Computed values

| crystal | system | theory | remark | E$_c$ − ε(-1/0) [eV] | E$_c$ − ε(-2/-1) [eV] | ε(-1/0) − E$_v$ [eV] | ε(-2/-1) − E$_v$ [eV] |
|---|---|---|---|---|---|---|---|
| O interstitial in low-density amorphous InGaZnO$_4$ (5.24 g/cm³) | at a site where it rests at charge 0 as a peroxide ion, with O bonded to Zn at 1.96 Å, Zn at 2.10 Å, In at 2.23 Å, and O bonded to Zn at 2.01 Å, In at 2.32 Å | HISS | a learned potential made the glass; not checked against measurements, and a related check on crystals missed; a single hole may be bound too weakly; one site in one model | 1.03 | 1.56 | 2.51 | 1.97 |